First-principles data

crystal  symmetry  case  theory  remark  result
ordered In₀.₅Ga₀.₅As₀.₅Sb₀.₅  R3m  neutral In vacancy defect, 28-atom cell  DFT-PBEsol  -  calculated E_gap (HOMO-LUMO) 0.000 eV
Ag-Ga-Sn compound Ag₂GaSn  P-6m2  (11-20) slab, 9.7 Å film  DFT-PBE  doubtful  electronic density of states near the Fermi level (within about 0.2 eV) 0.362 states/eV per atom
MoAl12  Im-3  (001) surface, 3.8 Å film  DFT-PBE  doubtful: it includes the strain energy of another functional's geometry  E_surf 1.21 J m-2
Fe-Pt compound Fe₃Pt  -  slab cut parallel to the (111) plane, about 9 Å thick, with Cu for the outermost Fe  PW91  -  largest atomic spin magnetic moment 2.851 Bohr magnetons
ordered Ba₀.₅Sr₀.₅Hf₀.₅Ti₀.₅O₃  F-43m  -  MACE-MPA-0 (machine-learned potential)  -  compression modulus 166 GPa
NaLi3H8O4Cl4  C2/m  -  DFT-PBE  -  mean atomic volume 12.4 Å3/atom
ordered AlAs₀.₅Sb₀.₅  R3m  (11-20) slab, 6.3 Å film  hybrid DFT (HSE06)  -  valence band maximum below the vacuum level 5.49 eV
InAlO3  C2/m  neutral In-on-Al antisite, 30-atom cell  PBE0@PBE  -  calculated largest gap near EF 4.793 eV; calculated E_gap (HOMO-LUMO) 4.793 eV
hafnium ditelluride  P-3m1  -  PBE+D3(BJ)  -  electronic density of states near the Fermi level (within about 0.4 eV) 0.275 states/eV per atom
ZrSnS2Se2  Pm  sheet, 1 layer  DFT (LDA)  doubtful  WF 6.23 eV
zinc silicon nitride  R3m  (11-20) slab, 6.2 Å film  PBEsol+D3(BJ)  doubtful: it includes the strain energy of another functional's geometry  E_surf 1.86 J m-2
ordered In₀.₂Al₀.₈P₀.₅Sb₀.₄As₀.₁  Cm  -  DFT-PBEsol  -  me* 0.36 m₀